{"formula": "Hf3TaWSi3N", "sg": "P-6c2", "case": "(11-21) surface", "xc": "r2SCAN meta-GGA", "surface formation energy [J/m^2]": 2.41}
{"formula": "K3Gd(BO3)2", "sg": "Pnma, #62", "xc": "r2SCAN meta-GGA", "ρ [g/cm3]": 3.69, "energy above the convex hull of competing phases [meV atom⁻¹]": -46, "cohesive energy [eV/atom]": 5.67}
{"formula": "Ca6NiGe5", "sg": "P21/m, #11", "xc": "DFT (PBEsol)", "ρ [g/cm3]": 3.84, "energy above the convex hull of competing phases [meV atom⁻¹]": 49, "D(EF) [per eV per atom]": 0.50}
{"formula": "Co2Pt3Ga(131) slab", "sg": "Cmmm, #65", "case": "slab: large", "xc": "RPBE", "RPBE adsorption energy of O [eV]": 0.48}
{"formula": "Al2V3O8", "sg": "P43212, #96", "xc": "r2SCAN meta-GGA", "ρ [g/cm3]": 4.12, "energy above the convex hull of competing phases [meV atom⁻¹]": 72, "cohesive energy [eV/atom]": 6.22}
{"formula": "Cu3HfTa3O12", "sg": "R3, #146", "xc": "r2SCAN meta-GGA", "V/N [A^3/atom]": 11.6}
{"formula": "zinc-blende BP", "sg": "F-43m", "xc": "HSE06 hybrid DFT", "calculated band-gap energy [eV]": 1.95, "observed": "band gap = 2.0 eV (adamantine, 300 K)"}
{"formula": "PbSn3(PO4)4", "sg": "P21, #4", "xc": "DFT (PBEsol)", "ρ [g/cm3]": 4.90}
{"formula": "NdNb3O9(110) slab", "sg": "Pna21, #33", "xc": "r2SCAN meta-GGA", "surface formation energy [J/m^2]": 1.17}
{"formula": "SrMgSi(001) slab", "sg": "P4/nmm, #129", "case": "slab: large", "xc": "RPBE", "RPBE adsorption energy of H [eV]": 0.30, "RPBE adsorption energy of CO [eV]": -0.34, "ΔE_H* − ΔE_CO* from RPBE [eV]": 0.64}
{"formula": "ilmenite-type TiSnO3", "sg": "R-3, #148", "xc": "r2SCAN+U+rVV10", "net magnetic moment μ [μB per atom]": 0.00}
{"formula": "GaAsO4", "sg": "I-4", "xc": "HSE06 hybrid DFT", "calculated smallest direct gap [eV]": 6.00, "calculated SOC-corrected band gap [eV]": 5.66}
{"formula": "NaZnAs", "sg": "P4/nmm, #129", "xc": "r2SCAN+rVV10", "bulk modulus B [GPa]": 46}
{"formula": "Sr2Ta2O7", "sg": "Cmcm, #63", "xc": "r2SCAN+rVV10", "heat of formation [eV/atom]": -3.38}
{"formula": "Cs2Ca6Ag2SnSb3", "sg": "P4mm, #99", "xc": "r2SCAN+rVV10", "V/N [A^3/atom]": 32.9}
{"formula": "PbMo2O8", "sg": "I-4, #82", "xc": "r2SCAN+U", "calculated smallest direct gap [eV]": 0.75}